Calculated properties

PBEsol gives BaNiPb3 (space group I4mm) (on the lattice of BaPdPb3) a calculated band gap of 0.00 eV.
v2-sregTM gives CrCo3S4 (space group P-43m) (+2% biaxial strain in the (001) plane) a calculated band gap of 0.00 eV.
HSEsol predicts that Ga2NSb (space group P3m1) (+1.5% shear strain between [1-100] and [0001]) has a calculated band gap of 0.00 eV.
PBEsol+D3 gives C10H12N2O8S2 (space group P-1) a calculated band gap of 3.30 eV.